We ran r2SCAN ΔSCF on r2SCAN+rVV10 geometries on a surface Co atom (bonded to H and 7 Si; 0.5 Å below the adsorbate-free surface's top heavy atom) beside reacted SiHMe3 (split into C3H9Si (on Co) and H (on Co and Si)) on adsorbate-free CoSi$_{2}$(111) cut to expose an intact Si-Co-Si sandwich layer (adsorbed at a surface density of 0.91 × 10¹⁴ per cm²) (remark: its lab check passed, but had no case like this; other products may be lower) and found that its core-level Co 2p3/2 binding-energy shift (relative to the substrate's own line) is -0.10 eV, its initial-state part of the Co 2p3/2 shift (relative to the substrate's own line) is 0.05 eV and its final-state (screening) part of the Co 2p3/2 shift (relative to the substrate's own line) is -0.15 eV.

We ran r2SCAN ΔSCF on r2SCAN+rVV10 geometries on a surface Co atom (bonded to H and 9 Co; level with the adsorbate-free surface's top heavy atom; one of 4 alike) beside reacted H2S (split into S (on Co) and 2 × H (on Co)) on adsorbate-free Co (0001) facet (adsorbed at a surface density of 1.19 × 10¹⁴ per cm²) (remark: other products may be lower; about the mean of a spin-split line) and found that its core-level Co 2p3/2 binding-energy shift (relative to the substrate's own line) is -0.02 eV, its initial-state part of the Co 2p3/2 shift (relative to the substrate's own line) is -0.03 eV and its final-state (screening) part of the Co 2p3/2 shift (relative to the substrate's own line) is 0.01 eV.